First-principles data

Q: What does r2SCAN+rVV10 give for a freestanding (111)-oriented HfO₂ thin film 5 cation layers thick, cut from the ferroelectric orthorhombic Pca2_1 phase (bulk P along [001], 1 surface oxygen per face per 45 Å² cell replaced, each by 2 fluorine atoms) (remark: not checked against measurements)?
A: The ECN of cation layer 1 from the P+ surface is 5.9, the ECN of cation layer 2 from the P+ surface is 6.6, the ECN of cation layer 3 from the P+ surface is 6.6, the ECN of cation layer 4 from the P+ surface is 6.5 and the ECN of cation layer 5 from the P+ surface is 5.7.

Q: What does r2SCAN+rVV10 give for a free-standing (101) film of 6 cation layers cut from polar orthorhombic (Pca21) Hf0.5Zr0.5O2 (polar axis c, Hf and Zr in alternate planes, with 3 H2O taken up on each face and 1 × (H⁺ taken off on the positive face and H⁺ added on the negative face) per 37 Å² cell) (remark: not checked against measurements)?
A: The ECN of cation layer 1 from the P+ surface is 6.1, the ECN of cation layer 2 from the P+ surface is 7.1, the ECN of cation layer 3 from the P+ surface is 6.8, the ECN of cation layer 4 from the P+ surface is 6.8, the ECN of cation layer 5 from the P+ surface is 6.9 and the ECN of cation layer 6 from the P+ surface is 6.5.